Calculated properties

compound & symmetry & theory & result \\
\hline
BaLaMnH6 & F-43m & HSE06 hybrid DFT & calculated E$_g$ 1.70 eV \\
CaYBi & I4/mmm & r2SCAN+rVV10 & net magnetic moment μ 0.22 Bohr magnetons per atom \\